First-principles data

formula; symmetry; theory; magnetization M [μB per atom]; measured
CeRuSnH2; P63/mmc; r²SCAN; 0.00; -
Cs2NbBr6; Fm-3m; r²SCAN+rVV10; 0.11; -
TlSnVF6; P1; r²SCAN+U; 0.22; -
Ra2UO4; Pbam; r²SCAN+U; 0.00; -
KAg2ReBr8; P-1; r²SCAN+rVV10; 0.00; -
NbNi12Al3; P4/mmm; r²SCAN; 0.10; -
La6BiS4; Cmcm; r²SCAN+rVV10; 0.00; -
CoPd8Zn2; C2/m; r²SCAN; 0.29; -
Y2V4Si3C3; C2/c; r²SCAN; 0.05; -
RhPt6Sn; P4/mmm; r²SCAN; 0.00; -
InW3O9; P6mm; r²SCAN+U; 0.03; -
Ba2SrInO; P4/mmm; r²SCAN+rVV10; 0.00; -
LuFeO3; P63cm; r²SCAN+U; 0.00; LuFeO3 (orthoferrite, Pnma): saturation moment per atom = 0.0108 μB (in a saturating field, weak ferromagnetic moment of canted antiferromagnet)
Nb2SiS10; P21212; r²SCAN+rVV10; 0.00; -
Fe4Ni5Rh2; P-1; r²SCAN; 1.55; -
C20H20N6NiO10; P-1; r²SCAN+rVV10; 0.04; -
BaSr7Cu3Co5O24; Cm; r²SCAN+U; 0.38; -
CsAgBiBr6; C2; r²SCAN+rVV10; 0.00; -
La4InGe2; I-42d; r²SCAN; 0.00; -
Na2PuCdSb2; Pmc21; r²SCAN+rVV10; 0.99; -
bismuth nickelate; R-3; r²SCAN+U; 0.22; -
La3PuO7; Cmcm; r²SCAN+U; 0.27; -
Ba3NiSn2O9; P-3m1; r²SCAN+U; 0.00; -
CaMgCo2Ge2; P-3m1; r²SCAN; 0.00; -